formula; symmetry; case; functional; remark; result
Nb₅W; Cmmm, #65; -; HSE06 hybrid DFT; -; mean density of states in a window of roughly ±0.2 eV centred on EF 0.938 states/eV per atom
In₂Ga₄N₄SbAs; C2, #5; -; DFT (PBEsol); -; cell volume per atom 18.0 A^3/atom
Y₂SiS; P4/mmm, #123; -; r2SCAN meta-GGA; without LO-TO splitting; maximum zone-center phonon frequency (no LO-TO splitting) 306 cm-1
Pd; Fm-3m; -0.75% biaxial strain in the (111) plane; HISS; -; "mean density of states in a window of roughly ±0.2 eV centred on EF 1.357 states/eV per atom; average electron speed at the Fermi level 3.979 10⁵ m/s"